r2SCAN+rVV10 predicts that a single Hf adatom on the Os(0001) surface (remark: this method missed its lab check on barriers) has a hopping barrier along the easiest diffusion direction of 0.463 eV.
r2SCAN+rVV10 gives the reaction WF5* → WF4* + F* (further dissociation; following WF6 → WF5* + F*; the grafted W is bonded to three Rh of the surface) on Rh(111) clean surface (A = 0.99 nm² per surface cell) (remark: r2SCAN+rVV10's magnetism here may be an artefact) a zero-point energy difference between transition state and initial state of -0.01 eV and a ΔZPE of reaction of -0.01 eV.
r2SCAN+rVV10 predicts that a Cl atom (bonded to Ga, and to Hf of the surface; one of 2 alike) of intact adsorbed GaCl3 on hydroxylated monoclinic HfO2(-111), with 2.3 terminal OH and 2.3 bridging OH per nm² (coverage 0.76 per nm²) has a bonded Cl–Ga distance of 2.21 Å, a chlorine–hafnium bond distance to the surface of 2.77 Å and a height above the topmost non-hydrogen atom of the adsorbate-free surface of 0.9 Å.
rev-vdW-DF2 predicts that the reaction Ni(acac)2(g) + 1/2 Si2Cl6(g) + 9/2 H2(g) → NiSi(s) + 2 CH2CHCHCCH2(g) + 3 HCl(g) + 4 H2O(g) (acac: acetylacetonate) (remark: this method missed its lab check, putting depositions too far uphill) has a reaction energy without zero-point or thermal corrections of 4.39 eV, a free energy change of the reaction at 200 °C, 1 bar of each gas of 1.72 eV, a free energy change of the reaction at 300 °C, 1 bar of each gas of 1.12 eV and a free energy change of the reaction at 400 °C, 1 bar of each gas of 0.54 eV.